DFT results

ZnHgSSe (P3m1) by PBEsol → cell volume per atom 23.7 A^3/atom
In2AlP2As (P-3m1), on the lattice of In2AlP2Sb by r2SCAN → DOS near E_F (about ±0.2 eV) 0.433 states/eV per atom
SnPb2SiO8 (Immm) by HSE06 → calculated direct gap E_g,dir 1.398 eV
Mg2Cd3S5 (Cm) by PBEsol → maximum zone-centre vibrational frequency of the computational cell 345.9 cm^-1
AgAuMg2 (P4/mmm) by OFR2 → cell volume per atom 17.3 A^3/atom
Cu2TeBr6 (R-3) by HSE06+D3 → calculated direct gap E_g,dir 2.596 eV
Ga2AlAg3S6 (P31m) by r²SCAN+D3(BJ) → m_e* 0.38 m_0
CdCsClBr2 (P21/m) by PBEsol → polycrystalline shear modulus in the Voigt-Reuss-Hill approximation 7.21 GPa, VRH-averaged elastic modulus E 19.03 GPa, ν_H 0.319, longitudinal sound speed in the polycrystalline material 2.497 km/s, transverse acoustic velocity v_T in polycrystalline form 1.286 km/s